{"formula": "Bi1 Na1 O8 W2", "sg": "P-1", "xc": "r²SCAN+rVV10", "V/N [Å^3/atom]": 13.1}
{"formula": "La3 Sb5 Sc3 Te1", "sg": "P3m1", "xc": "r2SCAN", "V/N [Å^3/atom]": 30.0}
{"formula": "ZnAuSCl", "sg": "Pmc21", "xc": "HSEsol", "V/N [Å^3/atom]": 24.4}
{"formula": "In1 K1 P1", "sg": "C2/m", "xc": "r²SCAN+rVV10", "V/N [Å^3/atom]": 28.6}
{"formula": "Al3 Ca2 O6", "sg": "P63mc", "xc": "HSE06", "V/N [Å^3/atom]": 18.5}
{"formula": "In1 N1 S1 Zn1", "sg": "P3m1", "xc": "r²SCAN+rVV10", "V/N [Å^3/atom]": 17.3}
{"formula": "Bi1 La3 O7", "sg": "Cmcm", "xc": "r2SCAN", "V/N [Å^3/atom]": 15.7}
{"formula": "Cs3 O4 V1", "sg": "Pmmn", "xc": "r2SCAN", "V/N [Å^3/atom]": 23.2}